We ran r²SCAN on rhombohedral RhPt3Ba2O12 (R-3m) and found that its mean spins with what they induce (Pt) is 1 μB and its mean spins with what they induce (Rh) is 1.99 μB.

We ran r2SCAN+U on cubic Mn4Li3KF12 (Im-3) and found that its mean spins with what they induce (Mn) is 5 μB.

When ScTiSb (I4/mmm) is calculated with r²SCAN, the mean spins with what they induce (Ti) is 1.52 μB.

We ran r2SCAN+U+rVV10 on Mn(BF4)2 (C2/m) and found that its mean spins with what they induce (Mn) is 5 μB.

We ran r²SCAN on Ca2AgCoF8 (Cmmm) and found that its mean spins with what they induce (Co) is 3.99 μB.

When Mg3MnN3 (P63/mmc) is calculated with r²SCAN, the mean spins with what they induce (Mn) is 1.93 μB.

We ran r2SCAN+U on tetragonal MnAgF6 (I4/mmm) and found that its mean spins with what they induce (Ag) is 1 μB and its mean spins with what they induce (Mn) is 3 μB.

When tetragonal PtFe2W (P4/mmm) is calculated with r²SCAN, the mean spins with what they induce (Fe) is 1.92 μB.